{"compound": "beta-FeSO4", "method": "PBEsol+U", "maximum local spin moment [μB]": 3.721, "measured": "FeSO4 (orthorhombic, Cmcm): ordered moment = 4.1 μB (for Fe, 4.2 K)"}
{"compound": "VFe4AlSi2", "space_group": "R-3m", "system": "(11-20) surface, 3.9 Å film", "method": "WC", "remark": "doubtful", "maximum local spin moment [μB]": 1.786}
{"compound": "Br2 Cl1 H1 K4", "space_group": "P2/m", "system": "substitutional S impurity at the Cl site (S_{Cl}), 1 out of 4", "method": "HISS", "remark": "doubtful: differences from other cells or methods may come from unequal k-meshes, smearings or other settings", "maximum local spin moment [μB]": 0.856}
{"compound": "Mn1 P1 Rh1 (010) surface", "space_group": "Pnma", "system": "3.6 Å thick", "method": "HSE", "remark": "doubtful: the result may owe much to the strain of another method's geometry", "maximum local spin moment [μB]": 3.989}
{"compound": "MgMn2F6", "space_group": "R-3", "system": "(0001) surface, 10.1 Å film", "method": "r²SCAN+rVV10", "maximum local spin moment [μB]": 4.415}
{"compound": "LiYW2O8", "space_group": "P2/c", "system": "neutral W-on-Y antisite, 48-atom cell", "method": "r²SCAN", "remark": "doubtful: differences from other cells or methods may come from unequal k-meshes, smearings or other settings", "maximum local spin moment [μB]": 1.379}
{"compound": "Au3 C6 K1 N6 Ni1", "space_group": "P312", "method": "r²SCAN", "remark": "doubtful: it relaxed to a cell whose proportions differ from the given one's by over 8%", "maximum local spin moment [μB]": 1.703}
{"compound": "Br1 Nd1 O1", "space_group": "P4/nmm", "method": "GGA-PBEsol", "maximum local spin moment [μB]": 2.897}
{"compound": "Ba3 Hf2 Mo1 O9", "space_group": "P-3m1", "system": "neutral O vacancy (V_{O}) (next to 1 Hf and 1 Mo), 30-atom simulation cell", "method": "r²SCAN", "maximum local spin moment [μB]": 1.659}
{"compound": "I3 Np1", "space_group": "P6_3/m", "method": "LDA+U", "remark": "not the ground state", "maximum local spin moment [μB]": 3.871}
{"compound": "MnCoSe2", "space_group": "P-4m2", "system": "sheet, 2 layers", "method": "HSE", "remark": "doubtful", "maximum local spin moment [μB]": 4.087}
{"compound": "ScMnAlS4", "space_group": "Imma", "method": "r²SCAN+rVV10", "maximum local spin moment [μB]": 4.426}